{"compound": "Hg2Ge2P3Sb", "space_group": "C2, No. 5", "system": "at the lattice parameters of Cd2Ge2P3Sb", "method": "PET-OMat-S+D3(BJ) (machine-learned potential)", "remark": "without LO-TO splitting", "ω_max(Γ) [cm-1]": 369}
{"compound": "Mg3Nb2O8", "space_group": "C2/m, No. 12", "system": "uniaxial ε_[001] = -4.5%, ε_⊥ = 0", "method": "hybrid DFT (HSE06)", "remark": "without LO-TO splitting", "ω_max(Γ) [cm-1]": 893}
{"compound": "Rh2IrSb", "space_group": "I4/mmm", "system": "on the lattice of Rh2CoSb", "method": "hybrid DFT (HSE06)", "remark": "doubtful: the k-mesh, or the interpolation on it, may be too coarse; without LO-TO splitting", "ω_max(Γ) [cm-1]": 199}
{"compound": "Ga5Al3TeSe7", "space_group": "P3m1, No. 156", "system": "-1.5% (0001) biaxial strain", "method": "PET-OMat-S+D3(BJ) (machine-learned potential)", "remark": "without LO-TO splitting", "ω_max(Γ) [cm-1]": 456}
{"compound": "AsF4", "space_group": "P1", "system": "at 3 GPa", "method": "MACE-MPA-0+D3(BJ) (machine-learned potential)", "remark": "without LO-TO splitting", "ω_max(Γ) [cm-1]": 720}
{"compound": "rocksalt PbSe", "system": "uniaxial [111] strain of -1.2%", "method": "PET-OMAD-S (machine-learned potential)", "remark": "without LO-TO splitting", "ω_max(Γ) [cm-1]": 54, "experiment": "unstrained PbSe (Fm-3m): zone-centre TO phonon 44 cm⁻¹ (300 K)"}
{"compound": "L10 AuCu", "space_group": "P4/mmm, No. 123", "system": "uniaxial [100] strain of +1%", "method": "hybrid DFT (HSE06)", "remark": "without LO-TO splitting", "ω_max(Γ) [cm-1]": 183}
{"compound": "Na2YBiTe3Se", "space_group": "Pm", "system": "-1% biaxial strain in the (010) plane", "method": "DFT (r2SCAN)", "remark": "without LO-TO splitting", "ω_max(Γ) [cm-1]": 181}
{"compound": "Nb4Si3GeS4", "space_group": "I-42m, No. 121", "system": "at the lattice parameters of Nb4Si3GeSe4", "method": "r2SCAN+D3(BJ)", "remark": "without LO-TO splitting", "ω_max(Γ) [cm-1]": 487}
{"compound": "ordered Pd5Zn0.5Hg0.5", "space_group": "C2/m, No. 12", "method": "DFT-PBEsol", "remark": "without LO-TO splitting", "ω_max(Γ) [cm-1]": 224}
{"compound": "ilmenite-type ZnSiO3", "system": "at 10 GPa", "method": "DFT-PBEsol", "remark": "without LO-TO splitting", "ω_max(Γ) [cm-1]": 807}
{"compound": "Ti3MoCuNi", "space_group": "I4/mmm", "method": "DFT-PBEsol", "remark": "without LO-TO splitting", "ω_max(Γ) [cm-1]": 292}
{"compound": "HfAs2O6F2", "space_group": "P-3m1, No. 164", "method": "HSE06+D3", "remark": "without LO-TO splitting", "ω_max(Γ) [cm-1]": 1061}
{"compound": "TaNbGe2Si2", "space_group": "C2/m, No. 12", "method": "DFT-PBEsol", "remark": "without LO-TO splitting", "ω_max(Γ) [cm-1]": 314}
{"compound": "Si2CSn", "space_group": "Fmm2, No. 42", "system": "+1.5% (010) biaxial strain", "method": "DFT (r2SCAN)", "remark": "without LO-TO splitting", "ω_max(Γ) [cm-1]": 674}
{"compound": "Co5Ir", "space_group": "C2/m, No. 12", "method": "DFT-PBEsol", "remark": "without LO-TO splitting", "ω_max(Γ) [cm-1]": 292}
{"compound": "LaPt2Cu2", "space_group": "P4/mmm, No. 123", "method": "vdW-DF3-opt2", "remark": "without LO-TO splitting", "ω_max(Γ) [cm-1]": 242}
{"compound": "BaCaPbBi", "space_group": "Pmmm, No. 47", "method": "hybrid DFT (HSE06)", "remark": "without LO-TO splitting", "ω_max(Γ) [cm-1]": 137}
{"compound": "ZnCdSn2Sb4", "space_group": "I-4, No. 82", "method": "DFT-PBEsol", "remark": "without LO-TO splitting", "ω_max(Γ) [cm-1]": 189}
{"compound": "In2Te5", "space_group": "C2/m, No. 12", "method": "r2SCAN+D3(BJ)", "remark": "without LO-TO splitting", "ω_max(Γ) [cm-1]": 203}
{"compound": "Sn3Ge8Si", "space_group": "P3m1, No. 156", "system": "sheared by +2.25% between the [11-20] and [0001] axes", "method": "DFT-PBEsol", "remark": "without LO-TO splitting", "ω_max(Γ) [cm-1]": 359}
{"compound": "GaAl3As3Sb", "space_group": "P3m1, No. 156", "method": "DFT-PBEsol", "remark": "without LO-TO splitting", "ω_max(Γ) [cm-1]": 370}
{"compound": "Pb3CdTe4", "space_group": "Pmmm, No. 47", "system": "+1% (001) biaxial strain", "method": "DFT (r2SCAN)", "remark": "without LO-TO splitting", "ω_max(Γ) [cm-1]": 115}
{"compound": "In2B2N3As", "space_group": "Pmm2", "method": "hybrid DFT (HSE06)", "remark": "without LO-TO splitting", "ω_max(Γ) [cm-1]": 904}